DFT results

clean Si(001)-(2×1) surface, reaction BH3(g) → BH2* + H* (dissociative adsorption; BH2 goes to the Sb atom and H to the Si atom) at the two atoms of one dimer (bare Si and bare Sb), 2.36 nm² simulation cell / r2SCAN+rVV10 (remark: not checked against measurements; other bonds change too) / reaction energy (from the separated reactants to the product): -1.49 eV
amorphous multicomponent oxide with In, Ga and Zn cations in a mole ratio of 1:4:1, O atom (bonded to 2 In and 1 Ga; 3.68 Å from the defect) at interstitial H (charge +1; as a hydroxyl; nearest metals Ga at 2.4 Å, Ga at 2.6 Å, In at 2.6 Å, Ga at 2.8 Å and Ga at 2.9 Å) / LAK on r2SCAN geometries (remark: such values missed their lab check; a learned potential made the glass; includes a lasting rearrangement of the glass) / quadrupole coupling C_Q of ¹⁷O: 4.62 MHz
bilayer of H-MoSTe (S-Mo-Te from the bottom) on WSe2 midway between AbA BaB and AbA CbC stacking, registry given bottom first, anions in caps, strained to a shared lattice constant a / rev-vdW-DF2 in Quantum ESPRESSO on VASP's geometries (remark: not checked against measurements; sensitive to the choice of valence shells) / energy relative to AbA BaB stacking: 18.27 meV per unit cell
gas-phase dissociative ionization e⁻ + SnMe2F → SnMeF⁺ + CH3 + 2 e⁻ / PBE0-D3(BJ)//ωB97X-D3(BJ) (remark: not checked against measurements) / thermochemical threshold energy at 0 K: 9.91 eV
capacitor stack at 0 V (film: wurtzite Ga<sub>0.67</sub>Sc<sub>0.33</sub>N (0001), both electrodes: N-terminated MoN (0001)), 8 cation planes thick, ordered alloy with zigzag chains of the rarer cation, NiAs-type MoN strained to fit the film, abrupt single-domain model, planes counted from the interface that the polarization points away from / r2SCAN+rVV10 (remark: not checked against measurements; an electrode reconstructed) / mean cation Bader charge in cation plane 7: 1.70 e / mean cation Bader charge in cation plane 8: 1.73 e
peracetic acid (PAA) oxidation of the Si–Si bond of the Si model cluster SiH<sub>2</sub>(OH)–SiH(SiH<sub>3</sub>)<sub>2</sub> in aqueous solution, 3 additional explicit water molecules, 1 M etchant, stepwise oxidation / PBE0-D3(BJ)/SMD//B3LYP-D4 (remark: this method missed its lab check; the change with temperature is unreliable) / log10 of the Eyring rate per bond in s⁻¹ (80 °C, 1 mol/L of etchant): 0.6
amorphous ternary oxide containing gallium and zinc in a mole ratio of 2 to 1, O atom (bonded to 2 Ga and 2 Zn at 1.84 to 2.29 Å), defect-free quenched configuration #1 / HSE06 on r2SCAN geometries (remark: such values missed their lab check; a learned potential made the glass) / quadrupole coupling C_Q of ¹⁷O: -3.53 MHz
amorphous SiO<sub>2</sub> with 4.1 OH/nm², band of the twist of CH2 bonded to two C (one mode per cell) at the reacting site after the step O-H* + Si(nPr)(OMe)3 → O-Si(nPr)(OMe)2* + MeOH, slab model with a cell area of 1.5 nm² / rev-vdW-DF2 (remark: such values missed their lab check in r2SCAN+rVV10; one small patch, and a learned potential made the glass; the product may have lower forms) / harmonic wavenumber: 1293 cm-1
substrate-free HfO<sub>2</sub> film 6 cation layers thick, cut parallel to the (100) plane of the monoclinic P21/c crystal, with 2 adsorbed HF per face in a 27 Å² surface unit cell / one-shot HSE06 on r2SCAN+rVV10 orbitals and geometries (remark: not checked against measurements; sensitive to the arrangement of H; the k-mesh can miss a band edge) / ionisation energy (mean of both faces): 8.71 eV / electron affinity (mean of both faces): 2.76 eV / calculated band gap (counting any surface states): 5.95 eV
elementary step MoO(HCl)NCl<sub>3</sub>* → MoONCl<sub>3</sub>* + HCl* on the Mo/N termination of β-Mo<sub>2</sub>N(001) / r2SCAN+rVV10//rev-vdW-DF2 (remark: the same calculation in rev-vdW-DF2 missed its lab check; only an estimate, as no saddle converged) / activation barrier from the adsorbed reactant: 0.30 eV
W (#229), stretched along [100], otherwise unconstrained / PBEsol / true tensile stress (at 15% tensile strain): 29.9 GPa / true tensile stress (at 16.2% tensile strain): 29.4 GPa / true tensile stress (at 17.5% tensile strain): 28.2 GPa
anatase TiO2 with 1 Bi for Ti and 1 interstitial H in 8 formula units, lowest arrangement found, stress-free, space group P1, the ideal anatase cell's axes a ≤ b / r2SCAN+rVV10 (remark: not checked against measurements; the cell is polar, so this may be a frozen ferroelectric's response; includes local shifts around the defects) / ionic polarization from formal charges: 7.2 μC/cm²